First-principles data

[HSE06@PBE] LiBeBO3 in P-1, (010) surface, 4.0 Å film: valence band maximum below the vacuum level = 7.3 eV